First-principles data

According to DFT (PBEsol), TiNbVN3 in C2/m has a DOS within ~0.4 eV of E_F of 0.539 states/eV per atom. At the DFT (PBEsol) level, Ti3Hf2W3Si8 in Pmm2 shows a DOS within ~0.4 eV of E_F of 0.529 states/eV per atom. According to DFT (PBEsol), V2AlO4 in I4_1/amd (remark: doubtful) has a DOS within ~0.4 eV of E_F of 0.393 states/eV per atom. According to revPBE, LiCuZr4Sb6 in I-42m has a DOS within ~0.4 eV of E_F of 0.551 states/eV per atom. At the DFT (PBE) level, TaNbMo2Co12 in P-6m2 (+0.5% biaxial strain in the (0001) plane) shows a DOS within ~0.4 eV of E_F of 0.939 states/eV per atom, a spin polarization near E_F of -10.96 %, a maximum local spin moment of 0.443 μB, a strain energy of 0.757 meV atom⁻¹ and a mean in-plane stress σ_∥ (positive = tensile) of 2.385 GPa. According to DFT (PBE), LiMg6MnO8 in P4/mmm has a DOS within ~0.4 eV of E_F of 0.037 states/eV per atom and a maximum local spin moment of 3.917 μB. According to PBE+U, Mn2OS in R-3m (spins ferromagnetic) has a DOS within ~0.4 eV of E_F of 0.127 states/eV per atom, a spin polarization near E_F of 23.77 % and a maximum local spin moment of 4.446 μB. At the DFT-LDA level, Ba3Au2 in R-3 (-1% biaxial strain in the (0001) plane) shows a DOS within ~0.4 eV of E_F of 0.842 states/eV per atom. According to LDA (VWN), InVTe4 in P-6m2 (spins ferromagnetic) has a DOS within ~0.4 eV of E_F of 0.835 states/eV per atom and a maximum local spin moment of 0.000 μB. According to DFT (PBEsol), Ti4Se5Te3 in Pm has a DOS within ~0.4 eV of E_F of 0.602 states/eV per atom. According to DFT (PBEsol), NbMoV2Se8 in Pmmm has a DOS within ~0.4 eV of E_F of 0.809 states/eV per atom and a spin polarization near E_F of 14.01 %. At the r2SCAN meta-GGA level, ordered Ta0.5Nb0.5Al3 in C2/m (+1.6% uniaxial strain along [001]) shows a DOS within ~0.4 eV of E_F of 0.142 states/eV per atom, a strain energy of 3.286 meV atom⁻¹ and an applied uniaxial stress (σ > 0 for tension) of 4.193 GPa. At the r2SCAN meta-GGA level, ordered Hf0.5Ti1.5N in Pmn2_1 (+2.4% biaxial strain in the (001) plane) shows a DOS within ~0.4 eV of E_F of 0.495 states/eV per atom, a strain energy of 15.27 meV atom⁻¹ and a mean in-plane stress σ_∥ (positive = tensile) of 7.856 GPa. According to DFT-LDA, TaNbCo3Ga in P-6m2 (-2.4% uniaxial strain along [0001]) has a DOS within ~0.4 eV of E_F of 1.226 states/eV per atom. At the BLYP level, FeCu3Co4Mn4Ni4 in I4mm (at 10 GPa) shows a DOS within ~0.4 eV of E_F of 0.919 states/eV per atom, a spin polarization near E_F of 5.53 % and a maximum local spin moment of 2.761 μB. At the DFT (PBEsol) level, HfTiVN3 in P3m1 shows a DOS within ~0.4 eV of E_F of 0.508 states/eV per atom.